Formula, Space group, Case, Theory, Energy liberated on incorporation of N2 [eV per molecule], N2 uptake by weight in the first reaction step [%]
Al3Ca, P6_3/mmc, species: N2, r2SCAN, 6.52, 11.6